Computed values

crystal	symmetry	theory	remark	mixing energy relative to Ba4SbTe2Cl and Ca4SbTe2Cl in the I4/mmm structure [meV per atom]
Ba3CaSbTe2Cl	Immm, no. 71	AM05	doubtful: the cell and its end members may not have kept one structure	36.42
BaCa3SbTe2Cl	Immm, no. 71	mBEEF	doubtful: the cell and its end members may not have kept one structure	28.45